DFT results

With HISS, we obtain for the Ca2Zn3Ge(110) surface (Pmc2_1, No. 26) (11.4 Å film) (remark: doubtful: it includes the strain energy of another functional's geometry) a surface energy σ of 1.14 J/m^2.

Calculations on the V4CrMn(110) surface (P4/mmm, No. 123) (6.1 Å film) with HSE12s yield a computed bandgap energy of 0.00 eV.

Calculations on Ga2In8AsP3Sb6 (Pm, No. 6) with PET-MAD-S 1.6 (machine-learned potential) yield a bulk modulus of 50 GPa.

With DFT (r2SCAN), we obtain for a nanosheet of ZrReS4 a mean density of states in a window of roughly ±0.4 eV centred on EF of 0.411 states/eV per atom.

With HISS, we obtain for the (001) surface of CsHg2GaSe4 (I222) (9.1 Å film) a computed bandgap energy of 3.11 eV.

With r2SCAN-L, we obtain for bcc V a mean density of states in a window of roughly ±0.4 eV centred on EF of 1.705 states/eV per atom.

With r2SCAN+rVV10, we obtain for the (100) surface of Ni2AuIn2 (P4/mbm) (6.9 Å film) a mean density of states in a window of roughly ±0.2 eV centred on EF of 0.591 states/eV per atom.

With r2SCAN+rVV10, we obtain for Au substituting for Ni in Rh3NiZn4 (P4/mmm) (1 in 4) a mean density of states in a window of roughly ±0.4 eV centred on EF of 0.502 states/eV per atom.

With SCAN+rVV10, we obtain for the point defect V_O[0] (next to 1 Hf and 2 Mn) in HfMnO4 (P2/c, No. 13) (24-atom cell, from the pure elements) (remark: not the ground state; doubtful: it includes the strain energy of another functional's geometry) an E_form of 4.08 eV.

With DFT (r2SCAN), we obtain for In4NP3 (Amm2, No. 38) a unit-cell parameter a of 4.011 Å, a unit cell dimension b of 8.062 Å and a c lattice constant of 11.36 Å.

With DFT (PBEsol), we obtain for Tl5F3Br2 (C2/m, No. 12) a bulk modulus of 14 GPa.

With optPBE-vdW, we obtain for the point defect Ga_Al[0] in Zr2Pd2Cu2GaAl (P-4m2, No. 115) (32-atom cell) a mean density of states in a window of roughly ±0.4 eV centred on EF of 0.416 states/eV per atom.